First-principles data

Within DFT (r2SCAN), orthorhombic ordered Cd0.25Mg0.75S0.75Se0.25 (Amm2) is found to have an electron effective mass m* of 0.23 mₑ.
Within MACE-MPA-0 (machine-learned potential), the Si_{Ga} defect (site 3 of 3) in orthorhombic Ga3Y4Zn (Pmm2) (1 out of 12) is found to have an energy of substitution of -0.39 eV.
A neutral Rh vacancy (site 3 of 4) in Ti2MoRh9 (P4/mmm) (48-atom cell) was studied in r2SCAN+SOC, where its mean density of states in a window of roughly ±0.4 eV centred on E_F equals 0.715 states/eV per atom.
Within hybrid DFT (HSE06), orthorhombic AsBa2SbZn (Cmc21) is found to have an onset energy of strong light absorption (abs. coeff. 10/μm) of 1.604 eV, a R(589 nm) of 38.68 %, a n(589 nm) of 4.132, an absorption index k at 589 nm of 0.785, a n(193 nm) of 1.276 and an absorption index k at 193 nm of 1.973.
rhombohedral Al2As7Ga4In (R3m) was studied in hybrid DFT (HSE06), where its calculated largest spacing between adjacent energy levels near the Fermi level equals 1.045 eV and its calculated HOMO-LUMO energy gap ΔE_HL equals 1.045 eV.
Within hybrid DFT (HSE06), the N_{C} defect in rhombohedral B2CU (R-3m) (1 out of 6) (remark: doubtful: it includes the strain energy of another functional's geometry) is found to have an energy of substitution of -1.48 eV.
Within DFT (r2SCAN), ZrNb2MoB4 (C2/m) is found to have an average volume per atom of 12.4 A^3/atom.
In substituting for Ru in RuB (P-6m2) (1 in 18) was studied in DFT (r2SCAN) (remark: doubtful), where its energy of substitution equals 4.04 eV.
Within hybrid DFT (HSE06), the neutral V_{Pt} defect in cubic CaLaPt4 (F-43m) (supercell size: 24 atoms) is found to have a mean density of states in a window of roughly ±0.4 eV centred on E_F of 0.489 states/eV per atom.
hexagonal B4CaV (P6/mmm) was studied in optB88-vdW, where its mean density of states in a window of roughly ±0.4 eV centred on E_F equals 0.346 states/eV per atom.
The (0001) surface of trigonal Ba2Sr7 (P-3m1) (12.3 Å thin film) was studied in DFT-PBEsol, where its calculated band-gap energy equals 0.00 eV.
Within DFT (r2SCAN), the neutral V_{Ge} defect (site 7 of 7) in orthorhombic Ge5Sn (Pmm2) (supercell size: 24 atoms) is found to have a mean density of states in a window of roughly ±0.4 eV centred on E_F of 0.256 states/eV per atom.
The (10-10) surface of K2Mg2Si2O7 (P-31m) (4.4 Å film) was studied in r2SCAN+rVV10, where its electron affinity (EA) equals 0.91 eV.
Within WC, the (110) surface of LiScAuAl (F-43m) (4.5 Å film) (remark: doubtful: it includes the strain energy of another functional's geometry) is found to have a γ_surf of 1.41 J m⁻².
Within HISS+SOC, the (110) surface of La2AgP2O (C2/m) (8.0 Å film) is found to have a calculated band-gap energy of 1.42 eV.
The (001) surface of YLF (YLF) (8.0 Å thin film) was studied in hybrid DFT (HSE06), where its electron affinity (EA) equals 1.36 eV.